Computed values

When monoclinic CrFe3O6 (space group Pc) is calculated with HSE06 hybrid DFT, the calculated minimum direct band gap is 3.24 eV, the mass density is 5.28 g/cm^3 and the E_compound − E_competing phases is 7 meV per atom.

When triclinic Si3P5H7 (space group P1) is calculated with HSE06 hybrid DFT, the calculated minimum direct band gap is 4.01 eV.